DFT results

Crystal  Space group  System  Theory  Result
Ba$_{3}$IrO$_{6}$(001)  C2/m  outermost layer half a plane of Ba, subsurface O, from the bulk band edges  DFT-r2SCAN  ionization potential (IP) 2.45 eV
Ir$_{2}$CuAl$_{4}$  R-3m  point defect Vac$_{Ir}^{0}$, Ir-rich conditions  DFT-r2SCAN  defect formation enthalpy ΔH$_{f}$ 2.91 eV
C$_{2}$H$_{2}$AgClN$_{2}$S$_{2}$(010)  P2$_{1}$2$_{1}$2$_{1}$  outermost layer H, subsurface S, N and C, from the bulk band edges  r2SCAN+rVV10  ionization potential (IP) 5.61 eV
double perovskite La$_{2}$ZnRhO$_{6}$(010)  -  outermost layer 2 O, subsurface La  DFT-r2SCAN  magnetic moment within the atomic spheres of the uppermost Rh atoms 0.50 μB